collision-limit rate theory on PBE0-D3(BJ)//ωB97X-D3(BJ) gives SnCl2(g) + CH3CH(CH3)OH(g) → Sn(CH3CH(CH3)O)Cl(g) + HCl(g) (remark: the same calculation in ωB97M-V missed its lab check on rates; no saddle was found, and the real rate may be far lower) an upper-bound log₁₀[k∞(100 °C)/(cm³ molec⁻¹ s⁻¹)] of -18.2, an upper-bound log₁₀[k∞(200 °C)/(cm³ molec⁻¹ s⁻¹)] of -16.7, an upper-bound log₁₀[k∞(300 °C)/(cm³ molec⁻¹ s⁻¹)] of -15.7 and an upper-bound log₁₀[k∞(400 °C)/(cm³ molec⁻¹ s⁻¹)] of -15.0.
collision theory for hard spheres 5 Å across predicts that the gas-phase ligand-transfer reaction leading from SnCl4 + Al(N(CH3)2)3 to Sn(N(CH3)2)Cl3 + Al(N(CH3)2)2Cl (remark: not checked against measurements; no saddle was found, and the real rate may be far lower; the pair may be trapped as a complex) has an upper-bound log₁₀[k∞(100 °C)/(cm³ molec⁻¹ s⁻¹)] of -9.7, an upper-bound log₁₀[k∞(200 °C)/(cm³ molec⁻¹ s⁻¹)] of -9.6, an upper-bound log₁₀[k∞(300 °C)/(cm³ molec⁻¹ s⁻¹)] of -9.6 and an upper-bound log₁₀[k∞(400 °C)/(cm³ molec⁻¹ s⁻¹)] of -9.5.